Simulation summary

With r²SCAN+U, we obtain for Ni2Mn3O8 [Pmn2_1] (remark: with a line 95% as strong at 476 cm⁻¹) a frequency of the strongest infrared line of 523 cm⁻¹.
With r²SCAN, we obtain for La2MgMnO6 [P2_1/c] (remark: with a line 81% as strong at 576 cm⁻¹) a frequency of the strongest infrared line of 379 cm⁻¹.